{"formula": "tungsten carbide", "sg": "P-6m2, #187", "case": "Br_i defect, Br_C plus the kicked-out C atom, p_Br2 = 1 bar, competing compounds not considered", "xc": "r2SCAN", "remark": "not checked against measurements; the small cell strains the interstitial, raising its energy", "log10 of the bromine solubility (atoms per host atom) at 100 °C": -151.9, "log10 of the bromine solubility (atoms per host atom) at 400 °C": -86.4, "log10 of the bromine solubility (atoms per host atom) at 800 °C": -55.9}